Task: estimate the PBEsol+D3 result for AgAlSSe (I2₁2₁2₁) ((1+1) SL) (remark: doubtful: it includes the strain energy of another functional's geometry).
Answer: energy of formation -0.7 eV/atom

Q: What does rSCAN give for an atomically thin sheet of CdSeSiTe₂ (remark: doubtful: it includes the strain energy of another functional's geometry)?
A: The energy of formation is -0.1 eV/atom.

Q: What does PBE+D3(BJ) give for Ga₂PSb (P4̄m2)?
A: The energy of formation is -0.2 eV/atom.

Q: What does DFT-PBEsol give for In2Al2P2BiSb (Pm) (1 + 1 superlattice) (remark: doubtful: it includes the strain energy of another functional's geometry)?
A: The energy of formation is 0.0 eV/atom.

Q: What does SevenNet-0 (machine-learned potential) give for Co₂Ni₂PdPt₃ (Pmm2)?
A: The energy of formation is 0.0 eV/atom.

Task: estimate the MACE-MPA-0+D3(BJ) (machine-learned potential) result for AsGa₂In₂Sb₃ (Pmm2).
Answer: energy of formation -0.1 eV/atom

Q: What does MACE-MPA-0 (machine-learned potential) give for Al₄AsBi₂Sb (P4̄m2) ((3+3) SL)?
A: The energy of formation is -0.1 eV/atom.

Task: estimate the SevenNet-l3i5+D3(BJ) (machine-learned potential) result for HfSnS3Se (P3m1).
Answer: energy of formation -1.0 eV/atom

Q: What does PET-MAD-S 1.6 (machine-learned potential) give for GeSi₃Ta₂Ti₂ (Pmmm) ((1+1) SL)?
A: The energy of formation is -0.3 eV/atom.

Task: estimate the DFT-r2SCAN result for HgPbMg2Se4 (P3m1) (3 + 3 superlattice).
Answer: energy of formation -0.9 eV/atom

Task: estimate the WC result for AlNiRuTi (P4mm).
Answer: energy of formation -0.7 eV/atom

Task: estimate the DFT-PBE result for Co₂Ge₃Ni₂Si (Pm) ((1+1) SL).
Answer: energy of formation -0.3 eV/atom

Task: estimate the DFT-PBEsol result for Ge₂MoSi₂W (Amm2) ((1+1) SL).
Answer: energy of formation -0.3 eV/atom

Q: What does PBEsol+D3(BJ) give for a sheet of CuAl2S4?
A: The energy of formation is -0.8 eV/atom.

Task: estimate the LAK result for MgInNb6 (Pm-3) (1 + 1 superlattice) (remark: doubtful: it includes the strain energy of another functional's geometry).
Answer: energy of formation 0.1 eV/atom

Q: What does DFT-PBEsol give for GaAlNAs (P3m1)?
A: The energy of formation is -0.2 eV/atom.